zircon-type HfSiO4, Al_Si–N_O pair, charge +1, spin 1/2, about C1 symmetry, nucleus: Hf with 7 O at 2.01 to 2.43 Å and 1 N at 2.15 Å, 2.15 Å from the atom with the most spin / HSE (remark: this charge is never the stable one; the isotropic part lacks core polarization) / smallest-magnitude principal value of the ¹⁷⁷Hf hyperfine tensor -13.1 MHz / principal component of A(¹⁷⁷Hf) with the second-largest magnitude -14.5 MHz / ¹⁷⁷Hf HFC principal value Aii (greatest in magnitude) -16.1 MHz
m-HfO2, W_Hf–Va_O pair, charge 0, spin 1, on the O site with 4 Hf at a mean 2.20 Å, about C1 symmetry, nucleus: Hf with 7 O at 2.04 to 2.27 Å, 3.33 Å from the atom with the most spin / HSE (remark: hardly checked against measurements for such a metal; the isotropic part lacks core polarization) / smallest-magnitude principal value of the ¹⁷⁷Hf hyperfine tensor 5.58 MHz / principal component of A(¹⁷⁷Hf) with the second-largest magnitude 5.99 MHz / ¹⁷⁷Hf HFC principal value Aii (greatest in magnitude) 6.59 MHz